fluorinated (101̄0) facet of wurtzite-phase ZnO carrying 11.9 F per square nanometre, reaction Zn* + F* + Ga(NMe2)3(g) → Zn(NMe2)* + GaF(NMe2)2(g) at a top Zn atom (originally bonded to 4 F and 1 O), 1.34 nm² supercell; ωB97M-V//r²SCAN+rVV10 (remark: not checked against measurements; the surface is metastable, as it has a lower form); reaction energy of the ligand's uptake -0.81 eV
non-crystalline In–Ga–Zn oxide with [In]:[Ga]:[Zn] = 1:1:2, Ga atom (bonded to 4 O; 2.25 Å from the defect) at interstitial H (charge -1; as a hydroxyl; nearest metals Ga at 2.3 Å, Zn at 2.4 Å, Zn at 2.5 Å, Ga at 2.6 Å and In at 2.8 Å); HSE06 on r²SCAN geometries (remark: such values missed their lab check; a learned potential made the glass; metals trap two of the electrons, and in HSE06 such forms are almost never as stable as charge +1; includes a lasting rearrangement of the glass); ⁷¹Ga quadrupolar coupling constant C_Q -18.4 MHz
amorphous InGaZnO4, O atom (bonded to 2 Ga and 1 Zn at 1.85 to 1.98 Å), defect-free, quenched sample 1; DFT (r2SCAN) (remark: such values missed their lab check; a learned potential made the glass); ¹⁷O quadrupolar coupling constant C_Q 5.23 MHz; asymmetry η_Q of the quadrupole coupling tensor 0.43
reaction Mo(N(CH3)2)4(g) + 4 SiH2I2(g) → MoSi2(s) + 2 SiI4(g) + 4 CH3NCH2(g) + 6 H2(g); ωB97M(2) with measured sublimation enthalpies and rev-vdW-DF2's formation energy of the solid (remark: the same calculation in ωB97M-V missed its lab check); reaction enthalpy ΔH at T = 298 K 0.57 eV
free-standing (010) slab of monoclinic (P21/c) Hf₀.₅Zr₀.₅O₂ with 6 cation layers, Hf and Zr on alternating planes, each surface covered with 1 NH₃ per 27 Å² cell; r²SCAN on r²SCAN+rVV10 geometries (remark: not checked against measurements; sensitive to the arrangement of H); absolute value of the vacuum-level discontinuity across the film 0.04 eV
amorphous oxide of In and Zn in the atomic ratio 1:5, Zn atom (bonded to 4 O; 3.49 Å from the defect) at an O vacancy holding two H (charge +2; as one H on metal and a hydroxyl; the missing O was bonded to 1 In and 3 Zn; nearest metals Zn at 1.9 Å, Zn at 2.2 Å, In at 2.3 Å, Zn at 2.8 Å and Zn at 3.1 Å); DFT (r2SCAN) (remark: not checked against measurements; a learned potential made the glass; without the cell's charged background, about 0.2 eV higher per unit of positive charge; with the core hole its sign may differ); initial-state ΔBE(Zn 1s) vs. the Zn mean in the defect-free film -0.18 eV; Zn 1s binding energy shift in the initial-state approximation, relative to the same atom without the defect 0.10 eV
second transition state in the aqueous cleavage of the Si-O bond of Si(OSiH3)(CH3)2-OSiH3 (a cluster model of a low-k organosilicate) by OH⁻, 3 further explicit waters, etchant at 1 mol/L, associative path; at this point: Si-O breaks; B3LYP-D4/C-PCM; r(Si–O_leaving) 2.271 Å; abs(ν_imag) 137 cm^-1
MoSi2-type PdTi₂ (space group I4/mmm, No. 139); RPBE; a-axis lattice constant 3.142 Å; c-axis lattice parameter 10.106 Å [experiment: a = 3.096, c = 10.104 Å (C11b)]
amorphous In-Zn oxide (In:Zn = 5:1), O atom (bonded to 3 In; 2.66 Å from the defect) at interstitial H (charge +1; as a hydroxyl; nearest metals Zn at 2.6 Å, In at 2.7 Å, Zn at 2.8 Å, In at 2.9 Å and In at 3.2 Å); HSE06 on r²SCAN geometries (remark: such values missed their lab check; a learned potential made the glass); ¹⁷O quadrupolar coupling constant C_Q 3.69 MHz
Ir(111), with a quarter layer of O in fcc hollows (2×2), surface Ir atom (bonded to 9 Ir, and to N of the adsorbate; 1.1 Å below the adsorbate-free surface's top heavy atom) beside intact adsorbed N2, coverage 0.98 per nm²; r²SCAN on r²SCAN+rVV10 geometries; Q_Bader of Ir (ground state) 0.16 e; net Bader charge of the core-ionized iridium atom, core-hole charge included 0.00 e
amorphous HfO₂ with 6.7×10¹⁴ OH/cm², reaction O-[C3H9Si]* + Hf(NEtMe)4 → O-Hf(NEtMe)3* + [C3H9Si]NEtMe (Hf(NEtMe)4 = tetrakis(ethylmethylamido)hafnium) at a full inhibitor layer of (dimethylamino)trimethylsilane (bound by SiMe3(NMe2) + H* → SiC3H9* + C2H7N; 2.5 per nm²), less one molecule per cell,, surface cell area 1.19 nm²; r²SCAN+rVV10 (remark: not checked against measurements; crowded by its periodic images; one patch of a glass that a learned potential made; other bonds change too); transition-state energy relative to the adsorbed state 1.31 eV
Si dangling bond (backed by three O) with added H near the interface of SiO2 on Si0.75Ge0.25(110) strained to Si, d_int = 4.3 Å (in a-SiO₂, from interface #2); hybrid DFT (HSE06) (remark: one site in one model; a lower structure may be missing; this method missed its lab check); binding energy with respect to atomic H (positive = exothermic binding), q = 0 → 0 4.25 eV; energy cost of removing the bound H as a free atom with the Fermi energy at the valence band edge E_v of Si₀.₇₅Ge₀.₂₅ 3.68 eV; binding energy relative to an isolated H atom with the Fermi level at midgap of Si₀.₇₅Ge₀.₂₅ (positive = bound) 4.12 eV; binding energy with respect to free atomic hydrogen for a Fermi level at the Si₀.₇₅Ge₀.₂₅ conduction-band edge (positive means favourable) 4.25 eV
cubic rhodium aluminide (RhAl) (space group Pm3̄m, No. 221), freestanding 1.05-nm-thick (110)-oriented thin film, 5 atomic layers thick, top surface covered by an ordered hydrogen overlayer at 8 atoms nm⁻²; DFT (r2SCAN) (remark: not checked against measurements); energy of adsorption per hydrogen atom from 1/2 H₂, negative when bound, neglecting zero-point vibrations -0.47 eV
H-saturated Si(100)-(2×1) dimer surface, one H per dimer atom, reaction Si-H* + HfBr4 → Si-HfBr3* + HBr (ligand exchange on a hydrogen-ended surface), 1.18 nm² supercell; r²SCAN+rVV10; transition-state interatomic distance of the H–Br bond made in the reaction 1.49 Å; transition-state interatomic distance of the Hf–Si bond made in the reaction 2.74 Å; transition-state interatomic distance of the Si–H bond broken in the reaction 2.35 Å; transition-state interatomic distance of the Hf–Br bond broken in the reaction 2.94 Å; lower bound on the size of the imaginary frequency along the reaction coordinate at the TS 357 cm^-1
HCOO adlayer on the Ni(111) surface, supercell area of 0.85 nm²; r²SCAN+rVV10//rev-vdW-DF2 (remark: not checked against measurements); average formation energy per adsorbate at a coverage of 8.3 nm⁻², relative to gas-phase H₂O, CH₄ and H₂ 1.21 eV; average formation energy per adsorbate at a coverage of 9.4 nm⁻², relative to gas-phase H₂O, CH₄ and H₂ 1.39 eV
tetragonal Hg₂Mg (space group I4/mmm, No. 139), after r2SCAN structural relaxation; LAK; ballistic conductance per unit area across the (001) plane 0.489 ×10¹⁵ S/m²; ballistic conductance per unit area across the (100) plane 0.583 ×10¹⁵ S/m²; ballistic conductance per unit area across the (110) plane 0.601 ×10¹⁵ S/m²; ballistic conductance per unit area across the (101) plane 0.579 ×10¹⁵ S/m²; ballistic conductance per unit area across the (111) plane 0.599 ×10¹⁵ S/m²
cubic gallium monoarsenide (GaAs) (space group F4̄3m, No. 216), manganese on the gallium sublattice at the Ga-core 30° Shockley partial dislocation, Burgers vector 1/6⟨112⟩, line along ⟨110⟩, glide plane (111), core structure: glide set, with its core atoms paired along the line, one defect per 16.0 Å of line; DFT (r2SCAN) (remark: not checked against measurements); Fermi level above the bulk VBM at which the defect in the bulk changes between charge states 0 and -1 0.11 eV
SnF₄(001) surface, reaction Sn(CH3)2* + F* + CH4(g) → Sn(CH3)3* + HF(g) at a top Sn atom (originally bonded to 6 F), 1.65 nm² supercell; r²SCAN+rVV10 (remark: not checked against measurements; a state may be metastable); reaction energy of the ligand's uptake 2.03 eV
cubic scandium trialuminide (Al₃Sc) (space group Pm3̄m, No. 221), off-center substitutional S at the Sc site; DFT (PBEsol) (remark: not checked against measurements); formation energy relative to the most stable S site in the extreme Al-rich limit, where a native defect has zero formation energy 0.00 eV; formation energy relative to the most stable S site in the extreme Sc-rich limit, where a native defect has zero formation energy 2.86 eV; formation energy relative to the most stable S site, at the midpoint of the chemical potential range 1.17 eV
otherwise unpassivated Si(001)-(2×1), reaction Cl* + H* → HCl(g) (recombinative desorption) at neighbouring atoms of two dimers in one row (Si-Cl and Ge-H), 2.36 nm² supercell; r²SCAN+rVV10 (remark: not checked against measurements; the reference surface relaxed to a lower form); net reaction energy to the desorbed, separated products 2.35 eV
SiH₃OH(ads) → SiH₂OH(ads) + H(ads) on the Mo(321) surface; harmonic transition-state theory on RPBE//rev-vdW-DF2 (remark: it probably has a faster way to split); base-10 logarithm of the forward reaction rate constant in s⁻¹ at 200 °C 13.0; base-10 logarithm of the forward reaction rate constant in s⁻¹ at 300 °C 13.1; base-10 logarithm of the forward reaction rate constant in s⁻¹ at 400 °C 13.1; log₁₀(k_−1/s⁻¹), reverse step, per site with θ = 1 for each reacting adsorbate, T = 300 °C 2.8; log10 of the reactive sticking probability at 300 °C 0.0
Σ99 (771)[1-10] symmetric tilt grain boundary in fcc Rh; r²SCAN + Landauer transport (remark: this method missed its lab check; a lower structure may exist); Sharvin-corrected specific resistance 0.374 fΩ m²; mean reflection coefficient for electrons 46.4 %; ballistic Landauer conductance per unit area 1.240 ×10¹⁵ S/m²
CH₃NC(CH₃)O(ads) → CH₃C(O)NCH₂(ads) + H(ads) on the Ru(101̄5) surface; RPBE//rev-vdW-DF2; reaction barrier measured from the adsorbed reactant 0.98 eV
SbO(g) + e⁻ → Sb(g) + O⁻(g); r²SCAN-D4//ωB97X-D3(BJ) (remark: not checked against measurements); thermochemical threshold E_th(0 K) 2.76 eV